DFT results

HfScAg8 (P4/m) by r2SCAN+SOC -> volume 18 Å³/atom
Be1 S1 Se2 Te1 Zn3 (No. 8) by r²SCAN -> volume 22 Å³/atom
Be2 Cd1 Se3 (No. 9) by HSE -> volume 20 Å³/atom
Al1 Co1 Fe1 V1 (No. 216) by r²SCAN -> volume 12 Å³/atom